DFT results

Within PBEsol on r2SCAN+rVV10 geometries, a free-standing (112) film of 8 cation layers cut from tetragonal (P42/nmc) HfO2 (indexed on a 3.6 × 3.6 × 5.2 Å cell, with 3 H2O taken up on each face per 36 Å² cell) (remark: the same calculation in r2SCAN+rVV10 missed its lab check; the bare film is only metastable; it may have no barrier to the lower form; only metastable) is found to have a reaction energy per H<sub>2</sub>O taken up by the bare film (negative if exothermic) of -1.462 eV.
a Pca2_1 Hf<sub>0.5</sub>Zr<sub>0.5</sub>O<sub>2</sub> (011) slab in vacuum (8 cation layers) (polarization along c, alternating Hf and Zr planes, 1 O replaced by NH per 37 Å² cell on each surface) was studied in one-shot HSE06 on r2SCAN+rVV10 orbitals and geometries (remark: not checked against measurements; includes the effect of the field from its faces' net charge; the bare film is only metastable; it may have no barrier to the lower form; only metastable), where its energy per O-to-NH exchange on the clean film by reaction with NH<sub>3</sub> and loss of H<sub>2</sub>O (products minus reactants) equals 1.020 eV.
Within r2SCAN+rVV10, a Pca2_1 ZrO<sub>2</sub> (011) slab in vacuum (12 cation layers) (3 adsorbed H<sub>2</sub>O per face in a 38 Å² cell, negative face given 1 H⁺ taken from the positive face, polar direction c) (remark: not checked against measurements; the bare film is only metastable) is found to have a total adsorption energy E<sub>ads</sub> of H<sub>2</sub>O per cell, referenced to the clean film (negative = exothermic) of -10.711 eV.